Calculated properties

rhombohedral KYS₂ in R3̄m, ε_biax = -1% in the (112̄0) plane / WC (remark: without LO-TO splitting) / top zone-centre optical mode 276 cm-1
tetragonal Ba₂CaScSb₂ in P4̄m2 / PET-MAD-S 1.6 (machine-learned potential) (remark: without LO-TO splitting) / top zone-centre optical mode 213 cm-1
orthorhombic YAt₃ in Cmcm / PET-MAD-S 1.6+D3(BJ) (machine-learned potential) (remark: without LO-TO splitting) / top zone-centre optical mode 154 cm-1
monoclinic Sr₂ScNbO₆ in C2/m, applied [001]–[010] shear of +1.2% / GGA-PBEsol (remark: without LO-TO splitting) / top zone-centre optical mode 806 cm-1
HfTi2Os3Al6 in Imm2 / PET-OMat-S (machine-learned potential) (remark: without LO-TO splitting) / top zone-centre optical mode 392 cm-1
MnNi5 in Cmmm / GGA-PBEsol (remark: without LO-TO splitting) / top zone-centre optical mode 292 cm-1
tetragonal ordered Ge₀.₆₂₅Sn₀.₃₇₅ in P4̄m2 / r2SCAN meta-GGA (remark: without LO-TO splitting) / top zone-centre optical mode 261 cm-1
In4PAs2Sb in R3m / r2SCAN meta-GGA (remark: without LO-TO splitting) / top zone-centre optical mode 309 cm-1
orthorhombic PtSi in Pnma, applied [010]–[100] shear of +6.75% / PET-MAD-S 1.6 (machine-learned potential) (remark: without LO-TO splitting) / top zone-centre optical mode 390 cm-1
rhombohedral PtNiSi₄ in R3̄m / HSE06 hybrid DFT (remark: without LO-TO splitting) / top zone-centre optical mode 390 cm-1
Bi3Sb2Te in P-3m1 / r2SCAN meta-GGA (remark: without LO-TO splitting) / top zone-centre optical mode 126 cm-1
orthorhombic ordered Sn₀.₁₂₅Ge₀.₁₂₅Si₀.₇₅ in Pmm2, 1 GPa / HSE06 hybrid DFT (remark: without LO-TO splitting) / top zone-centre optical mode 500 cm-1